Simulation summary

Within PBEsol, K₂Sn₂Se₅ (space group C2/c) is found to have a conduction-band effective mass of 0.21 mₑ.

Within GFN1-xTB (tight binding), alpha-Si₃N₄ (space group P31c) (ε_biax = +1.5% in the (0001) plane, all other strains zero) is found to have a conduction-band effective mass of 0.87 mₑ. Experiment gives Si3N4 (amorphous) an electron mass of 0.5 m_e (film, approximate value).

ordered Ga₀.₅Al₀.₅N (space group R3m) (+1% (0001) biaxial strain) was studied in PBE, where its conduction-band effective mass equals 0.21 mₑ.

Within rSCAN, ZnGeN2 (space group Pna21) (on the lattice of ZnSiN2) is found to have a conduction-band effective mass of 0.23 mₑ.

Lu₂GaBiO₆ (space group P6̄m2) was studied in revTPSS, where its conduction-band effective mass equals 0.55 mₑ.

defect chalcopyrite HgGa₂Se₄ (uniaxial [001] strain of +1.5%, laterally clamped) was studied in MS2, where its conduction-band effective mass equals 0.13 mₑ.

Ta₂S₅ (space group Pmmn) was studied in PBE, where its conduction-band effective mass equals 1.06 mₑ.

ScY₂AlO₆ (space group R3) (keeping the ScIn₂AlO₆ lattice) was studied in LDA, where its conduction-band effective mass equals 1.59 mₑ.

Within LDA, ordered Cd₀.₅Zn₀.₅S₀.₅Se₀.₅ (space group Pmm2) (+1.6% (001) biaxial strain) is found to have a conduction-band effective mass of 0.07 mₑ.

CuP₂SbSe₆ (space group P3̄1c) (+1.6% (112̄0) biaxial strain) was studied in GLLB-SC, where its conduction-band effective mass equals 0.19 mₑ.

Within LDA, PbGe₃Se₄ (space group Pm) is found to have a conduction-band effective mass of 0.46 mₑ.

LaY₃O₆ (space group Cm) was studied in PBEsol (remark: doubtful), where its conduction-band effective mass equals 1.04 mₑ.